Computed values

Rb2SnTe3 (space group No. 2) by r2SCAN+rVV10 -> mean Bader effective charge QB of Rb 0.80 e, mean Bader effective charge QB of Sn 0.79 e, mean Bader effective charge QB of Te -0.80 e